Simulation summary

Compound	Symmetry	System	Theory	Peak thermoelectric power factor per relaxation time at room temperature for a thermopower magnitude of 100 μV/K or more [×10¹⁰ W/(m K² s)]	Peak thermoelectric power factor per relaxation time at 600 K for a thermopower magnitude of 100 μV/K or more [×10¹⁰ W/(m K² s)]
cubic Sn₃As₄	P4̄3m	n-type carriers	HSE06+SOC	7.9	32